Simulation summary

Crystal, Symmetry, Case, Method, Remark, Result
CaTaN2, R-3m, -, BEEF-vdW, -, "near-Fermi-level density of states (DOS, window half-width ≈ 0.2 eV) 0.338 states/eV per atom; average Fermi velocity 5.674 10⁵ m/s"
TbGeBi, Cmcm, -, HSE06 hybrid DFT, -, "near-Fermi-level density of states (DOS, window half-width ≈ 0.2 eV) 0.309 states/eV per atom; spin polarization near E_F -0.02 %; maximum site-projected spin moment 6.085 Bohr magnetons"
VMn3, Pm-3m, -, r2SCAN meta-GGA, -, "near-Fermi-level density of states (DOS, window half-width ≈ 0.2 eV) 1.383 states/eV per atom; average Fermi velocity 3.646 10⁵ m/s"
KLu2FeS6, R-3, -, HSE06 hybrid DFT, -, "near-Fermi-level density of states (DOS, window half-width ≈ 0.2 eV) 0.183 states/eV per atom; spin polarization near E_F 95.29 %; maximum site-projected spin moment 3.871 Bohr magnetons"
BaPdGe3, I4mm, -, MS-B86bl, -, "near-Fermi-level density of states (DOS, window half-width ≈ 0.2 eV) 0.366 states/eV per atom"
CaYGe2, Amm2, -, DFT (PBEsol), -, "near-Fermi-level density of states (DOS, window half-width ≈ 0.2 eV) 0.560 states/eV per atom; average Fermi velocity 3.647 10⁵ m/s; Hill shear modulus 48.46 GPa; Young's modulus E in the Hill approximation 117.6 GPa; ħω_p (directional average) 3.337 eV; directionally averaged resistivity–mean free path product 19.05 10⁻¹⁶ Ω m²"
AgCuBi, I4mm, with the lattice vectors of AgCuIn, HSEsol, -, "near-Fermi-level density of states (DOS, window half-width ≈ 0.2 eV) 0.256 states/eV per atom; average Fermi velocity 12.23 10⁵ m/s"
TaNbC, P31m, -, GAM, -, "near-Fermi-level density of states (DOS, window half-width ≈ 0.2 eV) 0.391 states/eV per atom"
Ta2Nb3N5, P-6m2, -, LDA (VWN), -, "near-Fermi-level density of states (DOS, window half-width ≈ 0.2 eV) 0.097 states/eV per atom"
Sr2ZnCd3Ge2Si2, C2, -, SG4, -, "near-Fermi-level density of states (DOS, window half-width ≈ 0.2 eV) 0.297 states/eV per atom"
IrPdGe4, P4/mmm, -, SCAN, -, "near-Fermi-level density of states (DOS, window half-width ≈ 0.2 eV) 0.279 states/eV per atom"
ZrSi2Ge, I4/mmm, -, HSE06 hybrid DFT, -, "near-Fermi-level density of states (DOS, window half-width ≈ 0.2 eV) 0.455 states/eV per atom; average Fermi velocity 6.045 10⁵ m/s"
Mg4PdTl, I422, -, revTPSS, -, "near-Fermi-level density of states (DOS, window half-width ≈ 0.2 eV) 0.359 states/eV per atom"
VReP2, P-3m1, -, r2SCAN-L, -, "near-Fermi-level density of states (DOS, window half-width ≈ 0.2 eV) 0.556 states/eV per atom; average Fermi velocity 3.912 10⁵ m/s"
NbNiGe, P4/nmm, -, r2SCAN meta-GGA, -, "near-Fermi-level density of states (DOS, window half-width ≈ 0.2 eV) 0.811 states/eV per atom; ħω_p (directional average) 3.726 eV; basal-plane Drude plasma energy ħω_p 3.044 eV; c-axis Drude plasma frequency 4.807 eV; directionally averaged resistivity–mean free path product 12.12 10⁻¹⁶ Ω m²; ab-plane ρ × λ 17.52 10⁻¹⁶ Ω m²"
BAlNAs, R3m, -, rev-vdW-DF2, -, "near-Fermi-level density of states (DOS, window half-width ≈ 0.2 eV) 0.175 states/eV per atom"
CaPtFeSi2, I-4m2, -, r2SCAN meta-GGA, -, "near-Fermi-level density of states (DOS, window half-width ≈ 0.2 eV) 0.365 states/eV per atom"
HfAl3, Pm-3m, pressure: 12 GPa, HSE06 hybrid DFT, -, "near-Fermi-level density of states (DOS, window half-width ≈ 0.2 eV) 0.395 states/eV per atom; average Fermi velocity 8.400 10⁵ m/s"
Mg2Sc2Cd3Zn, P-4m2, -, r2SCAN meta-GGA, -, "near-Fermi-level density of states (DOS, window half-width ≈ 0.2 eV) 0.347 states/eV per atom"
Ti5Rh3, P4/mmm, -, HSE06 hybrid DFT, -, "near-Fermi-level density of states (DOS, window half-width ≈ 0.2 eV) 0.457 states/eV per atom"
V3Al, P4/mmm, -, HSE06 hybrid DFT, -, "near-Fermi-level density of states (DOS, window half-width ≈ 0.2 eV) 0.549 states/eV per atom; average Fermi velocity 3.305 10⁵ m/s"
Ti2PdAl3, R-3m, with the lattice vectors of Zr2PdAl3, HSE06 hybrid DFT, -, "near-Fermi-level density of states (DOS, window half-width ≈ 0.2 eV) 0.338 states/eV per atom; spin polarization near E_F -26.42 %; maximum site-projected spin moment 1.222 Bohr magnetons"
Pd2P, Fm-3m, -, HSEsol, -, "near-Fermi-level density of states (DOS, window half-width ≈ 0.2 eV) 0.510 states/eV per atom; average Fermi velocity 7.762 10⁵ m/s"
Ge8SiC, Imm2, (001) plane strained biaxially by -1.2%, DFT (PBEsol), -, "near-Fermi-level density of states (DOS, window half-width ≈ 0.2 eV) 0.104 states/eV per atom; ΔE vs. the undeformed cell 2.749 meV per atom; direction-averaged in-plane stress σ_ip (positive for tension) -1.852 GPa"
V2SSeTe2, R3m, with the lattice vectors of Zr2SSeTe2, DFT-LDA, -, "near-Fermi-level density of states (DOS, window half-width ≈ 0.2 eV) 0.576 states/eV per atom; spin polarization near E_F 78.41 %; maximum site-projected spin moment 1.367 Bohr magnetons"
VPd2Al, Fm-3m, -, AM05, not the ground state, "near-Fermi-level density of states (DOS, window half-width ≈ 0.2 eV) 1.247 states/eV per atom; average Fermi velocity 2.196 10⁵ m/s; spin polarization near E_F 49.46 %; elastic tensor component C11 175.0 GPa; elastic tensor component C12 177.5 GPa; elastic tensor component C44 95.59 GPa"
Fe2CoPtNi2, P4mm, (110) plane strained biaxially by -1.6%, r2SCAN meta-GGA, -, "near-Fermi-level density of states (DOS, window half-width ≈ 0.2 eV) 0.833 states/eV per atom; spin polarization near E_F -65.39 %; maximum site-projected spin moment 3.061 Bohr magnetons; ΔE vs. the undeformed cell 3.169 meV per atom; direction-averaged in-plane stress σ_ip (positive for tension) -2.352 GPa"
Al5GaSn, P4/mmm, on the lattice of Mg5GaSn, DFT (PBEsol), -, "near-Fermi-level density of states (DOS, window half-width ≈ 0.2 eV) 0.462 states/eV per atom"
La3SbAs2, Immm, -, r2SCAN meta-GGA, -, "near-Fermi-level density of states (DOS, window half-width ≈ 0.2 eV) 0.054 states/eV per atom"
Ti3Pt4, I4/mmm, +1.6% uniaxial strain along [100], DFT (PBEsol), -, "near-Fermi-level density of states (DOS, window half-width ≈ 0.2 eV) 0.799 states/eV per atom; ΔE vs. the undeformed cell 0.689 meV per atom; uniaxial stress (+ tensile, − compressive) 0.896 GPa"
Y2In2S, R-3m, +2% biaxial strain in the (0001) plane, WC, -, "near-Fermi-level density of states (DOS, window half-width ≈ 0.2 eV) 0.651 states/eV per atom"
TiHfCN, Pmm2, on the lattice of TiNbCN, DFT (PBEsol), -, "near-Fermi-level density of states (DOS, window half-width ≈ 0.2 eV) 0.638 states/eV per atom; average Fermi velocity 2.789 10⁵ m/s; ħω_p (directional average) 3.845 eV; directionally averaged resistivity–mean free path product 10.77 10⁻¹⁶ Ω m²"